Simulation summary

TiNi2AuZn2 [P4mm, No. 99] was studied in GGA-PBE (remark: without LO-TO splitting), where its highest zone-center phonon equals 238 cm-1.
Ga3PAsSb [Imm2] was studied in GGA-PBEsol (remark: without LO-TO splitting), where its highest zone-center phonon equals 331 cm-1.
SrCoNiAs2 [I-4m2, No. 119] was studied in SevenNet-l3i5 (machine-learned potential) (remark: without LO-TO splitting), where its highest zone-center phonon equals 210 cm-1.
Al3NPAs [P3m1, No. 156] was studied in PET-OMAD-S+D3(BJ) (machine-learned potential) (remark: without LO-TO splitting), where its highest zone-center phonon equals 680 cm-1.
Within MACE-MPA-0 (machine-learned potential), Cu2InAlO4 [P-3m1, No. 164] (remark: without LO-TO splitting) is found to have a highest zone-center phonon of 711 cm-1.
HfZrTi2N4 [I4/mmm, No. 139] was studied in SevenNet-l3i5 (machine-learned potential) (remark: without LO-TO splitting), where its highest zone-center phonon equals 598 cm-1.
HgGaAlO4 [R3m] was studied in GGA-PBEsol (remark: without LO-TO splitting), where its highest zone-center phonon equals 670 cm-1.
FeCu3 [P4/mmm, No. 123] was studied in SevenNet-l3i5 (machine-learned potential) (remark: without LO-TO splitting), where its highest zone-center phonon equals 271 cm-1.